Computed values

When an In atom (bonded to 3 Br, and to O of the surface) of intact adsorbed InBr3 on α-cristobalite SiO₂ (101) with silanol number α_OH = 4.9 nm⁻² (single silanols) (surface coverage 0.61 nm⁻²) is calculated with r²SCAN+rVV10, the smallest bonded In–Br distance is 2.45 Å, the longest In–Br bond is 2.49 Å, the adsorbate–substrate bond distance d(In–O) is 2.23 Å and the height along the surface normal, measured from the adsorbate-free slab's topmost heavy atom is 2.1 Å.